Computed values

triclinic Sr22Nb10O47 (space group P1) was studied in r2SCANh, where its formation enthalpy equals -3.12 eV per atom. hexagonal AlSe (space group P6_3/mmc) was studied in rev-vdW-DF2, where its ρ equals 3.50 g/cm³ and its E_compound − E_competing phases equals -5 meV per atom.